DFT results

When a free-standing (001) slab of polar orthorhombic (Pca21) Hf0.5Zr0.5O2 with 8 cation layers (polar axis c, Hf and Zr in alternate planes, with 2 H2O taken up on each face and 1 × (H⁺ taken off on the positive face and H⁺ added on the negative face) per 26 Å² cell) is calculated with one-shot HSE06 on r2SCAN+rVV10 orbitals and geometries (remark: not checked against measurements; rough, as the bare film leaves this phase), the reaction energy per cell of the bare film taking up H2O (negative when exothermic) is -5.168 eV.
We ran DFT (r2SCAN) on a normal Si–Si bond in the vicinity of the Si0.5Ge0.5(001)/SiO2 interface (Si0.5Ge0.5 at the in-plane lattice constant of Si) (1.6 Å into the Si0.5Ge0.5 from interface 1, total charge 0, reaction: Si-Si + H2 → Si-H + H-Si) (remark: one path at one site in one model; not checked against measurements) and found that its saddle-point energy relative to the neutral site and H2 at infinite separation is 2.36 eV and its energy of the reaction-path end point relative to the neutral site and H2 at infinite separation is 0.79 eV.
We ran r2SCAN+rVV10//rev-vdW-DF2 on adsorbed AlHF2 on Al/Rh-terminated RhAl(110) (remark: the same calculation in rev-vdW-DF2 missed its lab check) and found that its adsorption energy (negative values indicate binding) is -3.03 eV and its formation energy, ΔE_form, using solid Al, HF gas and H2 gas as references is -5.20 eV.
When the reaction NH2* + H* → NH3(g) (recombinative desorption) at two neighbouring top atoms (Al-NH2 and Al-H) on otherwise H-covered AlN(0001) (H on three top atoms in four, 1.00 nm² cell) is calculated with transition-state theory on rev-vdW-DF2//r2SCAN+rVV10 (remark: r2SCAN+rVV10 missed its lab check on barriers; the path was followed in a higher electronic state; the products lie above the transition state; the surface rearranged as it relaxed), the log₁₀[k(1100 °C)/s⁻¹] for the barrier-crossing step is 5.3, the log₁₀[k(1350 °C)/s⁻¹] for the barrier-crossing step is 6.6 and the log₁₀[k(1600 °C)/s⁻¹] for the barrier-crossing step is 7.6.